DFT results

Task: estimate the rev-vdW-DF2 result for SiHN(C(CH3)(NCH3))(CH3) adsorbed on Ru(0001).
Answer: Bader charge on the adsorbate (net) -0.05 e, ΔΦ upon adsorption (1 adsorbate per 1.02 nm²) -1.19 eV and highest adsorbate normal-mode frequency (harmonic approximation) 3029 cm-1

Task: estimate the rev-vdW-DF2 result for SiH3 adsorbed on Rh(111) precovered with 9.9 Si per nm² (1.01 nm² cell).
Answer: Bader charge on the adsorbate (net) 0.22 e, Δφ on adsorption -0.25 eV and highest adsorbate normal-mode frequency (harmonic approximation) 2166 cm-1

Q: What does rev-vdW-DF2 give for Mo(NH2)Br adsorbed on the Mo/N-terminated (001) surface of β-Mo2N (remark: the program warned about an electronic state)?
A: The Bader charge on the adsorbate (net) is -0.48 e, the ΔΦ upon adsorption (1 adsorbate per 1.08 nm²) is -0.27 eV and the highest adsorbate normal-mode frequency (harmonic approximation) is 3404 cm-1.

Task: estimate the rev-vdW-DF2 result for the CCHCHC/Mo(110) adsorption system.
Answer: Bader charge on the adsorbate (net) -1.84 e, ΔΦ upon adsorption (1 adsorbate per 1.12 nm²) -0.19 eV and highest adsorbate normal-mode frequency (harmonic approximation) 3028 cm-1

Task: estimate the r2SCAN+rVV10 result for SiCl4 on dried a-SiO2, free OH density 1.4 × 10¹⁴ cm⁻², with strained, exposed Si (molecularly adsorbed at 0.69 per nm²) (remark: one small patch, and a learned potential made the glass; the surface is metastable, as it has a lower form; at best metastable, as a reacted form is lower in r2SCAN+rVV10).
Answer: Bader charge on the adsorbate (net, positive for electron loss) 0.03 e and VL shift upon adsorption -0.12 eV

Q: What does rev-vdW-DF2 give for the P2/Ir(111) adsorption system?
A: The Bader charge on the adsorbate (net) is 0.39 e, the ΔΦ upon adsorption (1 adsorbate per 1.03 nm²) is -0.27 eV and the highest adsorbate normal-mode frequency (harmonic approximation) is 361 cm-1.

Q: What does rev-vdW-DF2 give for SiClI2 on Si-terminated TiSi(210) (b < c < a setting) (remark: some starts fell apart, so it may be short-lived)?
A: The Bader charge on the adsorbate (net) is -0.68 e, the ΔΦ upon adsorption (1 adsorbate per 0.97 nm²) is 0.38 eV and the highest adsorbate normal-mode frequency (harmonic approximation) is 466 cm-1.

Q: What does r2SCAN+rVV10 give for HCl adsorbed on hydroxylated α-Al2O3(0001), with 15.3 bridging OH per nm² (coverage 0.73 per nm², intact) (remark: at best metastable, as a reacted form is lower in r2SCAN+rVV10)?
A: The Bader charge on the adsorbate (net, positive for electron loss) is -0.08 e and the VL shift upon adsorption is 0.70 eV.

Q: What does r2SCAN+rVV10 give for RuCp2 adsorbed on Si(100)-(2×1), with one Cl on each dimer atom (molecularly adsorbed at 0.85 per nm²)?
A: The Bader charge on the adsorbate (net, positive for electron loss) is 0.04 e and the VL shift upon adsorption is -0.22 eV.

Task: estimate the r2SCAN+rVV10 result for phenol adsorbed on bare NiAl(110) (molecularly adsorbed at 1.08 per nm²).
Answer: Bader charge on the adsorbate (net, positive for electron loss) -0.10 e and ΔΦ -0.83 eV

Q: What does rev-vdW-DF2 give for Al(N(CH3)2)Cl on the Al/Co-terminated CoAl(110) surface?
A: The Bader charge on the adsorbate (net) is 0.19 e, the ΔΦ upon adsorption (1 adsorbate per 0.91 nm²) is -0.09 eV and the highest adsorbate normal-mode frequency (harmonic approximation) is 2978 cm-1.

Task: estimate the r2SCAN+rVV10 result for dicobalt hexacarbonyl tert-butylacetylene adsorbed on bare CoSi2(111), ending in a Si-Co-Si trilayer (coverage 0.91 per nm², intact).
Answer: Bader charge on the adsorbate (net, positive for electron loss) -0.08 e and ΔΦ 0.02 eV